First-principles data

Cu2AsO4 [P-1]
functional: r2SCAN+U
average partial charge on copper by Bader partitioning: 0.98 e
average partial charge on arsenic by Bader partitioning: 2.82 e
average partial charge on oxygen by Bader partitioning: -1.20 e

K3LiCr2Cl9 [P-3m1]
functional: r2SCAN+U
me* (DOS): 0.83 m₀
effective conduction band density of states (300 K): 1.9e+19 cm⁻³
CB1–CB2 separation within the CBM spin channel: 0.15 eV
E_CBM(opposite spin) − E_CBM: 2.20 eV
hole effective mass mh*: 2.7 m₀
hole density-of-states effective mass: 3.2 m₀